Simulation summary

Calculations on a surface Y atom (bonded to 5 O, and to 2 F of the adsorbate; 0.8 Å below the adsorbate-free surface's top heavy atom) beside reacted MoF6 (split into F5Mo (on O and Y) and F (on Y)) on bare bixbyite Y2O3(111) (coverage 0.52 per nm²) with r2SCAN+rVV10 (remark: other products may be lower) yield a length of the shortest yttrium–oxygen bond of 2.14 Å, a largest bonded Y–O distance of 2.81 Å, a closest Y–F contact distance to the adsorbate of 2.38 Å and a distance from Y to its farthest bonded F neighbour in the adsorbate of 2.42 Å.